Computed values

r2SCAN+rVV10 gives CoTe2 (space group P-3m1) an interband ε2 at 3 eV of 8.4 and an interband ε2 at 5 eV of 6.8.
r2SCAN predicts that CuSb (copper antimonide) (space group P6_3/mmc, No. 194) has an interband ε2 at 0.5 eV of 69, an interband ε2 at 0.75 eV of 46, an interband ε2 at 1 eV of 49, an interband ε2 at 1.25 eV of 50, an interband ε2 at 1.5 eV of 32 and an interband ε2 at 2 eV of 14.